First-principles data

Calculations on Cr₅O₁₂ (space group R3̄) with r²SCAN+U yield a net spin moment of 0.00 Bohr magnetons per atom. Calculations on Ge₅O₈ (space group P2₁/c) with r2SCAN meta-GGA yield a net spin moment of 0.00 Bohr magnetons per atom. Calculations on Cu₁₁IrNi₁₄Co₁₈ (space group R3̄m) with r2SCAN meta-GGA (remark: the magnetic order is undecided) yield a net spin moment of 0.96 Bohr magnetons per atom. With r2SCAN meta-GGA, we obtain for Zr₄AsN₃ (space group P6₃/mmc) a net spin moment of 0.00 Bohr magnetons per atom. With r²SCAN+rVV10, we obtain for Pb2TeO6 (space group P312) a net spin moment of 0.00 Bohr magnetons per atom. With r²SCAN+rVV10, we obtain for InAl2SbAs2 (space group Cmc21) a net spin moment of 0.00 Bohr magnetons per atom. With GGA-PBEsol, we obtain for Cr₂GeC MAX phase (space group P6₃/mmc) (remark: the magnetic order is undecided) a net spin moment of 0.00 Bohr magnetons per atom. Calculations on RbK6Li5Ba5Zn6GeF36 (space group Cm) with r²SCAN0 yield a net spin moment of 0.00 Bohr magnetons per atom. With HSEsol, we obtain for Zn₁₇Cd₁₈BaSe₃₆ (space group Fmm2) a net spin moment of 0.00 Bohr magnetons per atom. With r2SCAN meta-GGA, we obtain for AlNi₃Cr₈ (space group C2/m) a net spin moment of 0.02 Bohr magnetons per atom. With r2SCAN meta-GGA, we obtain for OsSi₂₂O₄₈P (space group C2) (remark: the magnetic order is undecided) a net spin moment of 0.04 Bohr magnetons per atom. Calculations on Au₃Ge₂P₄ (space group C2/c) with r2SCAN meta-GGA yield a net spin moment of 0.00 Bohr magnetons per atom. With r2SCAN meta-GGA, we obtain for Sn₃Mg₂O₈ (space group P1̄) a net spin moment of 0.00 Bohr magnetons per atom. Calculations on RhIn₃S₆ (space group Fdd2) with rev-vdW-DF2 yield a net spin moment of 0.00 Bohr magnetons per atom. With r2SCAN meta-GGA, we obtain for TaY₃O₇ (space group Cmcm) a net spin moment of 0.00 Bohr magnetons per atom. Calculations on Pb₄Au₃Th₃ (space group I4̄3d) with r2SCAN meta-GGA yield a net spin moment of 0.00 Bohr magnetons per atom. Calculations on GdIn6GaSe20 (space group P21) with r²SCAN+rVV10 (remark: the magnetic order is undecided) yield a net spin moment of 0.25 Bohr magnetons per atom. Calculations on palmierite-type V₂Sr₃O₈ with r²SCAN+U yield a net spin moment of 0.00 Bohr magnetons per atom. Calculations on ZnCs₄Se₃ (space group Pnma) with r²SCAN+rVV10 yield a net spin moment of 0.00 Bohr magnetons per atom. Calculations on ThPd₂La₄Te₈ (space group C2) with r²SCAN+rVV10 yield a net spin moment of 0.00 Bohr magnetons per atom. Calculations on anti-Ruddlesden-Popper Sr₄Sb₂O with r2SCAN meta-GGA yield a net spin moment of 0.00 Bohr magnetons per atom. With r²SCAN+rVV10, we obtain for AgMgYAs₂ (space group P3m1) a net spin moment of 0.00 Bohr magnetons per atom. Calculations on WSnLiCs₄O₃F₉ (space group R3m) with r2SCAN meta-GGA yield a net spin moment of 0.00 Bohr magnetons per atom. With r2SCAN meta-GGA, we obtain for Ag4TeO4(SO4) (space group C2/c) a net spin moment of 0.00 Bohr magnetons per atom. Calculations on Al₁₀Ni₁₆CsTe₂ (space group P4/mmm) with r2SCAN meta-GGA yield a net spin moment of 0.00 Bohr magnetons per atom. Calculations on MnAg₂TeO₆ (space group P3̄1c) with r²SCAN+U+rVV10 (remark: the magnetic order is undecided) yield a net spin moment of 0.00 Bohr magnetons per atom. Calculations on Hg2InGa2AlS8 (space group C2/m) with HSE06+D3 yield a net spin moment of 0.00 Bohr magnetons per atom. With r2SCAN meta-GGA, we obtain for ZnCd₂HgO₄ (space group Pmn2₁) a net spin moment of 0.00 Bohr magnetons per atom. Calculations on V₂PbCaO₈ (space group C2) with r²SCAN+U yield a net spin moment of 0.00 Bohr magnetons per atom. Calculations on CdI2-type SiS₂ (space group P3̄m1) with HSE06+D3 yield a net spin moment of 0.00 Bohr magnetons per atom. Calculations on Zr20Sb12N3Br (space group P-31m) with r2SCAN meta-GGA yield a net spin moment of 0.00 Bohr magnetons per atom. Calculations on ZnNdSbO (space group P4/nmm) with HSEsol (remark: 4f moments left out) yield a net spin moment of 0.00 Bohr magnetons per atom.